Simulation summary

Formula	Symmetry	System	Method	Result
SnClF	Pnma	-	the Bethe-Salpeter equation for an X-ray absorption spectrum (on r2SCAN's bands)	cross-section at the first peak of the Cl K edge by the Bethe-Salpeter equation 0.20 Mb
Li$_{2}$SbF$_{5}$	Cm	-	HSE06 hybrid DFT	least vertical distance from the electrons' band to the next, near its edge, in HSE06, up to 5 eV 0.46 eV
RbCaCl$_{3}$ (rubidium calcium chloride)	R$\bar{3}$c	-	HSE06 hybrid DFT	calculated least direct gap 6.72 eV; calculated band gap with spin-orbit coupling 6.70 eV
Cu$_{3}$InTe$_{4}$ (copper indium telluride)	P$\bar{4}$m2	(1 1 1) facet	r2SCAN meta-GGA	surface energy 0.3 J/m²
Zr-Zn compound ZrZn	Pm$\bar{3}$m	-	phonons alone in r2SCAN, at 300 K	mean free path of electrons at 300 K in r2SCAN, with any correction for spin-orbit coupling 20.4 nm; phonon-limited resistivity at 300 K in r2SCAN, with any correction for spin-orbit coupling 28.20 μΩ cm
La$_{4}$ZrN$_{5}$ (lanthanum zirconium nitride)	C2/m	-	r2SCAN meta-GGA	formation energy -1.6 eV per atom
Fe5Ni2	I4/mmm	-	r2SCAN meta-GGA	density 8.21 g/cm³; energy above competing phases 46 meV/atom; cohesive energy 4.69 eV/atom; states at Fermi level 0.83 per eV per atom
Mg$_{3}$Te$_{2}$Se	Cc	-	AMSET without the carriers' screening of phonons (r2SCAN's bands fitted to HSE06's, with spin-orbit coupling)	mobility of holes at 600 K by AMSET 4 cm²/(V s); peak power factor with holes at 600 K by AMSET 4.8 μW/(cm K²); Seebeck coefficient with 10¹⁹ holes per cm³ at 600 K by AMSET 460 μV/K; peak figure of merit with holes at 600 K for an assumed lattice 0.25; mobility of holes at 600 K by AMSET along the second-best axis 3 cm²/(V s); rate at which polar phonons scatter holes in the pure crystal at 600 K 247.5 per ps
Bi4GeS4	P-3m1	-	r2SCAN+D4, with independent particles	film's extinction coefficient k at 193 nm 1.62; film's refractive index n at 193 nm 0.75
SrSbO$_{2}$Cl	Cmcm	-	r2SCAN+rVV10, without spin-orbit coupling, at 300 K	density-of-states mass of the electrons 1.29 mₑ; density-of-states mass of the holes 6.28 mₑ
Cs$_{2}$PtI$_{4}$ (cesium platinum iodide)	P4/mmm	gap: G0W0	G₀W₀@r2SCAN	calculated least direct gap by G0W0, before the exciton 3.41 eV
Pd$_{2}$InSb (palladium indium antimonide)	Pmn2$_{1}$	non-spin-polarized	r2SCAN meta-GGA	volume 20 Å³ per atom